Calculated properties

compound	system	method	remark	²⁷Al C_Q [MHz]	atomic spin population (Voronoi partitioning) [electrons]
aluminum nitride	defect pair of a substitutional beryllium impurity at the aluminum site and a substitutional zinc impurity at the aluminum site, charge +1, spin 3/2, about Cs symmetry, nucleus: Al with 4 N at 1.87 to 1.89 Å, 1.89 Å from the atom with the most spin	PBEsol on HSE06 geometries	a lower, rearranged state exists; a state with opposed spins is lower; the ground state is unsure; not a gapped ground state in this method	4.03	0.001